DFT results

HfSe2S [P21/m], (001) face by DFT-r2SCAN -> ionisation energy 5.77 eV
ordered In0.5Al0.5N [Pmc21] by r²SCAN, averaged at 300 K, over all directions -> average effective mass of holes 1.08 mₑ
ZnGa2GeN4 [Pmn21] by DFT-r2SCAN -> crystal density 6.09 g/cm3, energy above the lowest-energy combination of other phases -1 meV/atom, crystal binding energy relative to isolated atoms 4.27 eV per atom
Cd32GaSe8S24 [Cm], NM calculation by r²SCAN+rVV10 -> atomic volume 25.8 Å³/atom
VBO4 [I-4] by DFT-HSE06 -> formation energy per atom -2.42 eV per atom
Ag8Cd3Zn12Ga8SnS32 [P1] by r²SCANh -> magnetization M 0.00 μB/atom
Y4NiGa3 [Pmm2] by DFT-r2SCAN -> atomic volume 23.0 Å³/atom
NbRhTe5 [Cmcm] by r²SCAN+rVV10 -> formation energy per atom -0.42 eV per atom
LiNi5Si3 [P63/mcm], (10-10) face, NM calculation by DFT-r2SCAN -> γ_surf 1.58 J m⁻²
La3Pd4 [R-3] by DFT-r2SCAN -> atomic volume 23.5 Å³/atom
MnFeB3 [Cmcm], (131) face by RPBE -> adsorption energy of intact N2 (RPBE) -0.28 eV
RaSr7Al12O24Se2 [R3m], (0001) face by DFT-r2SCAN (remark: may be polar) -> γ_surf 1.35 J m⁻²
Zn2GaO2N [Cmc21] by DFT-HSE06 -> calculated direct band gap 2.42 eV
Ba2Cu2ThTe5 [C2/m] by DFT-HSE06 -> calculated band gap Eg 0.73 eV
WCoSi [Pnma], (210) face by DFT-r2SCAN -> work function φ 4.85 eV
Sr17CaCu18P18 [P-3m1], (11-21) surface by DFT-r2SCAN -> γ_surf 0.99 J m⁻²